Calculated properties

With HSE06, we obtain for AlTlF4 (#63) a net spin moment of 0.00 μB/atom.
Calculations on Hg2Ag3ScO2 (#164) with r²SCAN yield a net spin moment of 0.00 μB/atom.
With r2SCAN+rVV10, we obtain for Zn2Ca2Cs2Te7 (#12) a net spin moment of 0.00 μB/atom.
Calculations on AlSnO3 (P-31m) with r2SCAN+rVV10 yield a net spin moment of 0.00 μB/atom.
With GGA-PBEsol, we obtain for Zr3GeO8 (#121) a net spin moment of 0.00 μB/atom.
Calculations on CsVO3 (Pbcm) with r²SCAN yield a net spin moment of 0.00 μB/atom.
Calculations on K3OBr (#194) with vdW-DF-cx yield a net spin moment of 0.00 μB/atom.
Calculations on Cd2SI2 (#166) with r2SCAN+rVV10 yield a net spin moment of 0.00 μB/atom.